DFT results

| Compound | System | Theory | Total energy with respect to the R3m structure [meV per atom] |
|---|---|---|---|
| 4H-SiC | input structure in space group P63mc | non-SCC DFTB (tight binding) | 2.32 |